Calculated properties

Compound, System, Theory, Remark, Bond length d(Si-H) [Å], Si-N bond length (min) [Å], Longest Si–N bond length [Å], Si–Si(surface) bond distance [Å], Vertical position with respect to the top non-H surface atom prior to adsorption [Å]
bare Si(100) slab with p(2×2) dimer buckling, "Si atom (in C8H21N2Si; bonded to H and 2 N, and to Si of the surface) of reacted SiH2(NHtBu)2 (split into C8H21N2Si (on Si) and H (on Si)), coverage 0.42 per nm²", r2SCAN+rVV10, other products may be lower, 1.48, 1.70, 1.88, 2.33, 1.8